Calculated properties

r2SCAN run on AlTiZr2 (No. 123) (remark: metallic, and in good metals electrons carry most of the heat) finished: electronic contribution to the thermal conductivity at 300 K (Wiedemann–Franz law) = 13 W/mK, ratio of bulk to shear moduli (K/G) = 2.03, longitudinal wave speed cL = 5.38 km/s, vt = 2.94 km/s, average sound velocity = 3.27 km/s, Debye temperature = 361 K, lower limit of lattice thermal conductivity = 0.86 W/mK
r²SCAN+rVV10 run on ScTe (P-6m2) (remark: metallic, and in good metals electrons carry most of the heat) finished: κe at 300 K (Wiedemann–Franz, r2SCAN) = 12 W/mK, ratio of bulk to shear moduli (K/G) = 1.48, longitudinal wave speed cL = 4.78 km/s, vt = 2.85 km/s, average sound velocity = 3.16 km/s, Debye temperature = 320 K, lower limit of lattice thermal conductivity = 0.68 W/mK
r2SCAN run on LaPbPd (No. 189) (remark: metallic, and in good metals electrons carry most of the heat) finished: electronic contribution to the thermal conductivity at 300 K (Wiedemann–Franz law) = 14 W/mK, ratio of bulk to shear moduli (K/G) = 2.27, longitudinal wave speed cL = 3.57 km/s, vt = 1.88 km/s, average sound velocity = 2.10 km/s, Debye temperature = 214 K, lower limit of lattice thermal conductivity = 0.48 W/mK
r2SCAN run on GeLaPPd (No. 129) (remark: metallic, and in good metals electrons carry most of the heat) finished: electronic contribution to the thermal conductivity at 300 K (Wiedemann–Franz law) = 17 W/mK, ratio of bulk to shear moduli (K/G) = 2.25, longitudinal wave speed cL = 4.52 km/s, vt = 2.39 km/s, average sound velocity = 2.67 km/s, Debye temperature = 286 K, lower limit of lattice thermal conductivity = 0.67 W/mK